1. Mg2Cd2I5Cl3, sheet: PBEsol enthalpy of mixing from the two-dimensional end members MgCdCl₄ and MgCdI₄ of the same structure type 6.549 meV/atom